DFT-r2SCAN run on Cm₂SCl₄ in C2/c finished: c-axis hole effective mass = 2.0 m₀, b-axis hole effective mass = 5.5 m₀, hole effective mass perpendicular to the bc plane = 13 m₀
r²SCAN+U run on La2 Ni1 O6 Ru1 in R3̄ finished: basal-plane hole effective mass = 14 m₀, c-axis hole effective mass = 4.0 m₀
DFT-r2SCAN run on Gd1 O2 S1 Tb1 in P3m1 finished: basal-plane hole effective mass = 0.88 m₀, c-axis hole effective mass = 4.8 m₀
r²SCAN+U run on Cr1 Ni2 O24 P6 Ti3 in R3 finished: c-axis hole effective mass = 38 m₀
r²SCAN+U run on Ca1 Mn2 O4 in P1̄ finished: m* of holes at 3° from the a-axis = 1.3 m₀, hole effective mass at 11° from the normal to the ac plane = 7.5 m₀, m* of holes at 10° from the normal to (001) = 27 m₀
DFT-r2SCAN run on As1 Br1 F6 Rb2 in C2/m finished: effective hole mass parallel to a = 23 m₀, b-axis hole effective mass = 32 m₀
r²SCAN+rVV10 run on Cl2 Hg1 Sn1 in R3̄m finished: basal-plane hole effective mass = 0.61 m₀, c-axis hole effective mass = 0.82 m₀
DFT-r2SCAN run on Ba1 Mo2 O8 Tl2 in R3̄m finished: basal-plane hole effective mass = 1.1 m₀, c-axis hole effective mass = 1.9 m₀
r²SCAN+U run on Cr1 F6 H2 K1 in C2/c finished: c-axis hole effective mass = 6.5 m₀
DFT-r2SCAN run on B1 O5 Ti1 Y1 in C2/c finished: hole effective mass at 8° from the normal to the bc plane = 1.7 m₀, hole effective mass at 8 degrees from the crystallographic c direction = 3.3 m₀, b-axis hole effective mass = 4.1 m₀
r²SCAN+rVV10 run on Cd1 Mg1 Se2 in Cm finished: hole effective mass at 16° from the normal to the bc plane = 1.1 m₀, b-axis hole effective mass = 1.1 m₀, hole effective mass at 16 degrees from the crystallographic c direction = 2.0 m₀
DFT-r2SCAN run on chursinite (Hg₃AsO₄) finished: hole effective mass at 8° from [101̄] = 0.37 m₀, b-axis hole effective mass = 1.3 m₀, hole effective mass at 22° from [101] = 1.3 m₀
DFT-r2SCAN run on O7 Si2 Tb1 Y1 in C2 finished: hole effective mass at 2° from [101̄] = 1.8 m₀, b-axis hole effective mass = 4.9 m₀, hole effective mass at 20° from [101] = 5.0 m₀
r²SCAN+rVV10 run on beta-Pb₃(PO₄)₂ finished: basal-plane hole effective mass = 1.8 m₀, c-axis hole effective mass = 1.8 m₀
r²SCAN+U+rVV10 run on NaCaFe2Cl8 in P-1 finished: hole effective mass at 2 degrees from the crystallographic c direction = 14 m₀, hole mass mh at 5° off the b-axis = 47 m₀
r²SCAN+rVV10 run on Na2 Np1 Se6 Y2 in C2/m finished: m* of holes at 2° from the a-axis = 4.1 m₀, b-axis hole effective mass = 8.6 m₀, m* of holes at 2° from the normal to (001) = 27 m₀
r²SCAN+rVV10 run on As1 Ba1 Bi1 Cd1 Sr1 in Cmc2₁ finished: effective hole mass parallel to a = 0.15 m₀, b-axis hole effective mass = 1.0 m₀, c-axis hole effective mass = 1.4 m₀
r²SCAN+rVV10 run on C13H10O4S2 in P21/m finished: c-axis hole effective mass = 0.81 m₀, b-axis hole effective mass = 2.0 m₀, effective hole mass parallel to a = 47 m₀
r²SCAN+rVV10 run on RbLuFeS3 in P21/m finished: m* of holes at 18° from the normal to (001) = 6.7 m₀, b-axis hole effective mass = 8.5 m₀, m* of holes at 18° from the a-axis = 32 m₀
DFT-r2SCAN run on Cl1 O3 Rb1 U1 in P2₁/m finished: b-axis hole effective mass = 2.6 m₀, effective hole mass parallel to a = 6.0 m₀
r²SCAN+rVV10 run on Ba1 Ca1 Cd1 Sb2 in Cmc2₁ finished: c-axis hole effective mass = 0.16 m₀, effective hole mass parallel to a = 0.63 m₀, b-axis hole effective mass = 0.67 m₀
DFT-r2SCAN run on As1 O24 P6 Ta3 in R3 finished: basal-plane hole effective mass = 7.2 m₀, c-axis hole effective mass = 7.3 m₀
r²SCAN+rVV10 run on C₂H₆CsF₂Ga in C2/c finished: m* of holes at 24° from the normal to (001) = 3.9 m₀, hole effective mass at 5° from [101̄] = 22 m₀, b-axis hole effective mass = 39 m₀
r²SCAN+rVV10 run on Cl4 I1 Na1 in C2/c finished: m* of holes at 12° from the normal to (001) = 7.1 m₀, b-axis hole effective mass = 13 m₀, m* of holes at 12° from the a-axis = 22 m₀
DFT-r2SCAN run on Ca1 F6 Zr1 in Cmme finished: effective hole mass parallel to a = 2.1 m₀, c-axis hole effective mass = 3.9 m₀, b-axis hole effective mass = 6.3 m₀
r²SCAN+rVV10 run on C28H28CuN2O8 in P-1 finished: b-axis hole effective mass = 1.4 m₀, m* of holes at 2° from the a-axis = 30 m₀
r²SCAN+rVV10 run on C₉H₁₃ClN₂O₂ in P1̄ finished: effective hole mass parallel to a = 5.6 m₀
DFT-r2SCAN run on Nd2O2(CN2) in P-3m1 finished: basal-plane hole effective mass = 3.5 m₀, c-axis hole effective mass = 2.4 m₀
r²SCAN+rVV10 run on C₁₈H₁₈N₈Pd in P1̄ finished: hole effective mass at 6° from the normal to the bc plane = 4.6 m₀, hole effective mass at 16° from [011] = 23 m₀, hole effective mass at 9° from [011̄] = 48 m₀
r²SCAN+U run on Ac2 Cr1 Mg1 O6 in P2₁/c finished: b-axis hole effective mass = 3.0 m₀, m* of holes at 9° from the a-axis = 3.8 m₀, m* of holes at 9° from the normal to (001) = 11 m₀
r²SCAN+rVV10 run on F3 Ir1 in C2/m finished: m* of holes at 2° from the normal to (001) = 3.1 m₀, m* of holes at 2° from the a-axis = 10 m₀, b-axis hole effective mass = 14 m₀
r²SCAN+rVV10 run on C₄H₁₄N₂O₁₁S₂U in C2/c finished: c-axis hole effective mass = 5.7 m₀, b-axis hole effective mass = 20 m₀